Computed values

- TaPt$_{2}$Pd (space group Pmmn): PET-OMAD-S (machine-learned potential) formation energy per atom -0.71 eV atom⁻¹
- Sc2Ti2Sn2N (space group I4/mmm): WC formation energy per atom -1.12 eV atom⁻¹
- Ba$_{2}$MgB$_{2}$O$_{6}$ (space group R$\bar{3}$m), Se$_{O}$ defect, 1 out of 24: r2SCAN cell parameter a 5.534 angstrom, lattice constant c 17.08 angstrom, mean distance between the dopant and the closest atom 1.971 angstrom, atomic volume change ΔΩ/Ω$_{0}$ 6.966 %
- SrCa$_{2}$As$_{2}$ (space group P$\bar{3}$m1), Bi$_{Ca}$ defect, 1 out of 12: PBEsol (remark: doubtful: the moment doesn't fit the electron count, so bands are partly filled on this k-mesh) total spin magnetic moment of the cell 0.557 Bohr magnetons, highest spin magnetic moment among all atomic sites 0.080 Bohr magnetons
- Pt2NiCu3 (space group I41/amd): EAM (force field) (remark: without LO-TO splitting) ω$_{max}$(Γ) 266 1/cm
- Mg$_{2}$Ni$_{3}$P (space group P6$_{3}$/mmc): PBEsol average DOS within approximately ±0.4 eV of the Fermi level 0.504 states/eV per atom
- In$_{3}$Ga$_{3}$As$_{2}$Sb$_{4}$ (space group Cm): PBEsol+D3(BJ) (remark: doubtful: it includes the strain energy of another functional's geometry) formation energy per atom -0.06 eV atom⁻¹
- In (space group I4/mmm), V substituting for In, 1 in 32: r2SCAN (remark: doubtful: the k-mesh, or the interpolation on it, may be too coarse) cell parameter a 3.200 angstrom, lattice constant c 5.019 angstrom
- CdSO₄ (anhydrous cadmium sulfate) (space group Cmcm): PBE0 calculated largest eigenvalue gap in the neighborhood of the Fermi level 5.772 eV, calculated energy of the lowest unoccupied state relative to the highest occupied state 5.772 eV
- SnS(001) surface (space group P2$_{1}$2$_{1}$2$_{1}$), 19.4 Å thick layer: PBEsol (remark: doubtful: the cells may differ in a second way, such as a distortion that only some of them made, so their differences needn't come from the stated change) E$_{vac}$ − E$_{VBM}$ 4.37 eV [expt.: SnS (Pnma): ionisation energy 4.71 eV (single crystal, 300 K, XPS)]
- PdCu$_{2}$Al (space group F$\bar{4}$3m): PBEsol average DOS within approximately ±0.2 eV of the Fermi level 0.323 states/eV per atom, average v$_{F}$ 10.49 10⁵ m/s, elastic constant C$_{11}$ 162.8 GPa, elastic constant C$_{12}$ 164.0 GPa, elastic constant C$_{44}$ 93.96 GPa
- SrAu$_{2}$In (space group R$\bar{3}$m), Ge$_{In}$ defect, 1 out of 8: r²SCAN+SOC average DOS within approximately ±0.4 eV of the Fermi level 0.443 states/eV per atom
- Ba$_{2}$OsInO$_{6}$ (space group Fm$\bar{3}$m): r²SCAN+rVV10 (remark: not the ground state) calculated largest eigenvalue gap in the neighborhood of the Fermi level 1.013 eV, calculated energy of the lowest unoccupied state relative to the highest occupied state 1.013 eV
- Ag$_{8}$Sn (space group I4/mmm), Pb$_{Ag}$ defect (next to 10 Ag and 2 Sn), 1 out of 24: r²SCAN+SOC average DOS within approximately ±0.4 eV of the Fermi level 0.264 states/eV per atom
- Ag2CuSiS4 (space group I-4), neutral Cu-on-Si antisite, 32-atom cell: r2SCAN (remark: doubtful: the average over energy may be far from the value at the Fermi level itself, and can even change the other way) average DOS within approximately ±0.4 eV of the Fermi level 0.581 states/eV per atom
- CoNi$_{3}$(100) surface (space group Imm2), 4.9 Å thick layer: r2SCAN WF 4.35 eV
- C15 TaCo2 (space group Fd-3m), Pt substituting for Ta, 1 in 8: mBEEF (remark: doubtful: it includes the strain energy of another functional's geometry) substitution energy E$_{sub}$ -1.23 eV
- MgRh$_{2}$Si (space group Fm$\bar{3}$m): PBEsol cell volume per atom 13.1 Å3/atom
- YSc$_{4}$AlN$_{6}$ (space group P2/m): r2SCAN calculated largest eigenvalue gap in the neighborhood of the Fermi level 0.556 eV, calculated energy of the lowest unoccupied state relative to the highest occupied state 0.556 eV
- Co$_{2}$PdNi(11$\bar{2}$0) surface (space group P$\bar{6}$m2), 5.1 Å thick layer: HSE06 (remark: doubtful: the cells may be in different spin or electronic states, so their differences needn't come from the stated change) magnetic moment per atom 1.31 Bohr magnetons per atom
- Sc$_{15}$Mo$_{3}$N$_{16}$F$_{2}$ (space group C2), intermediate pair configuration: r2SCAN average DOS within approximately ±0.4 eV of the Fermi level 0.279 states/eV per atom, pair interaction energy (negative = attractive) 0.915 eV
- Ru$_{3}$CoNi$_{2}$Al$_{6}$ (space group Amm2), Pd$_{Ru}$ defect (next to 8 Al, 2 Co, 1 Ni and 3 Ru), 1 out of 6: r²SCAN+SOC substitution energy E$_{sub}$ -0.32 eV
- Ge$_{6}$TeSe$_{5}$(010) surface (space group Cm), 11.9 Å thick layer: PBE0@PBE E$_{vac}$ − E$_{VBM}$ 5.54 eV
- BaSbAsO$_{6}$ (space group P312), V$_{O}^{0}$ defect, pure-element reservoirs, 27-atom supercell: r2SCAN E$_{f}$ 3.41 eV
- Pt$_{2}$Si (space group P31m), Zn$_{Pt}$ defect (4-fold site), 1 out of 18: r²SCAN-L average DOS within approximately ±0.4 eV of the Fermi level 0.140 states/eV per atom
- Ti$_{2}$IrRhCo$_{2}$Al$_{2}$ (space group P$\bar{4}$m2), Al$_{Co}^{0}$ defect (site 1 of 2), 32 atoms per supercell: PBEsol+DMFT maximum long-time d-shell magnetic moment in the paramagnetic phase 0.758 Bohr magnetons, largest unscreened (instantaneous) d-shell local moment 1.562 Bohr magnetons
- Zr3CoNi2Al3 (space group P-62m), (10-10) surface, 17.6 Å film: MS-B86bl (remark: doubtful: it includes the strain energy of another functional's geometry) surface energy γ 2.14 J/m²
- KHBr$_{2}$(100) surface (space group I4/mcm), 10.9 Å thick layer: PBEsol calculated lowest direct bandgap 4.659 eV
- BeZn$_{3}$Se$_{3}$S (space group R3m): HSE06 G$_{H}$ 35.55 GPa, aggregate Young's modulus Y (VRH) 91.11 GPa, mixing enthalpy with respect to P$\bar{4}$3m BeZn$_{3}$Se$_{4}$ and P$\bar{4}$3m BeZn$_{3}$S$_{4}$ 7.815 meV atom⁻¹, Voigt-Reuss-Hill Poisson ratio ν$_{VRH}$ 0.281, longitudinal acoustic velocity (polycrystalline average) 4.958 km/s, transverse elastic wave velocity in the polycrystal 2.735 km/s
- BaNi$_{3}$Zn$_{2}$ (space group P6/mmm): HSE06 formation energy per atom -0.11 eV atom⁻¹
- Cu2In (space group Cmcm), (001) surface, 10.7 Å film: HSE06 calculated bandgap energy 0.00 eV
- Y$_{2}$Co$_{2}$Ga(100) surface (space group Cmmm), 5.6 Å thick layer: PBEsol magnetic moment per atom 0.28 Bohr magnetons per atom